Simulation summary

[r²SCAN+rVV10] P42/nmc tetragonal HfO2, Lu on 6.25% of cation sites, compensating O vacancies on 1.56% of O sites, clamped to the polar phase's (001) plane at -2% biaxial strain, in its own lowest orientation, one quasi-random Hf30Lu2O63 cell: mean Bader charge of Lu = 2.23 e, mean Bader charge of Hf = 2.73 e, mean Bader charge of O = -1.37 e
[r²SCAN+rVV10] monoclinic (P21/c) ZrO2 with Lu on 6.25% of the cation sites and compensating vacancies on 1.56% of the O sites, clamped to the polar phase's (001) plane at 0% biaxial strain, in its own lowest orientation, one quasi-random Zr30Lu2O63 cell: mean Bader charge of Lu = 2.19 e